Calculated properties

When Mg₂Mn(CN₂)₃ [#164] is calculated with r2SCAN, the density is 2.80 g/cm³, the energy above competing phases is 5 meV/atom and the cohesive energy is 5.45 eV/atom. When VSi2 [I4/mmm] is calculated with PBEsol, the density is 4.74 g/cm³, the energy above competing phases is 68 meV/atom and the states at Fermi level is 0.40 per eV per atom. In experiments on VSi2 (CrSi2 type, P6222), the density is 4.71 g/cm³ (X-ray).